First-principles data

intermetallic Nb$_{6}$PtAl in Pm-3, #200
functional: DFT (r2SCAN)
share of sunlight that a flat surface absorbs: 33 %
plasmonic quality −ε1/ε2 at 633 nm: 0.24
reflectance at 633 nm: 65 %
transmittance of daylight through a film 10 nm thick: 14 %

TaH$_{2}$ (tantalum hydride) in P6$_{3}$mc, #186
functional: DFT (PBEsol)
phonon-limited resistivity at 300 K: 14.4 μΩ cm

BrClPdS in P-1, #2
functional: r²SCAN+rVV10
volume: 23.5 Å³ per atom

Ni2BeP2 in P-4m2
functional: DFT (r2SCAN)
density: 5.21 g/cm³
energy above competing phases: 255 meV/atom
cohesive energy: 4.19 eV/atom
states at Fermi level: 0.47 per eV per atom